Computed values

[TASK on r²SCAN geometries] ZnO (P63mc) with Re on 2.78% of the Zn sites (1.2×10²¹ cm⁻³), periodic array of neutral dopants, at the undoped r2SCAN lattice, site symmetry 1, no spin-orbit coupling (remark: not checked against measurements; another form is close in energy, and other methods may prefer it): computed mean E − E_VBM of the third-lowest majority-spin impurity band in the gap = 1.26 eV, computed bottom of the third-lowest majority-spin impurity band in the gap (above the valence band edge) = 1.18 eV, computed top of the third-lowest majority-spin impurity band in the gap (above the valence band edge) = 1.33 eV, filling of the third impurity band from the bottom of the gap, majority spin = 100 %, share on Re of the third-lowest majority-spin impurity band in the gap = 60 %, share on Re's neighbors of the third-lowest majority-spin impurity band in the gap = 25 %